At the hybrid DFT (HSE06) level, orthorhombic barium strontium oxide (BaSr3O3) in No. 44 shows a longest distance from Sr to its first shell of neighbours of 2.469 Å.
According to DFT (r2SCAN), SrHgGeSe4 in Ama2 has a longest distance from Sr to its first shell of neighbours of 3.331 Å.